Simulation summary

surface-fluorinated rutile-type SnO2(110) with an areal F density of 9.3 nm⁻², ligand transfer F* + HCl → Cl* + HF, which hands Cl to a top Sn atom (originally bonded to 5 O and 1 F), lateral cell area of 1.29 nm² by r2SCAN+rVV10 (remark: sensitive to the slab's thickness) -> d_Cl-Sn (new bond, product) 2.31 Å
H abstraction from CH3OH* forming CH3O* and H* on Mo(110) functionalized with 2.3 acac per nm², 1.75 nm² cell, acac: acetylacetonate by optB88-vdW//rev-vdW-DF2 (remark: not checked against measurements; the layer has a lower arrangement that the search missed) -> reaction energy at infinite separation of the adsorbed species -1.17 eV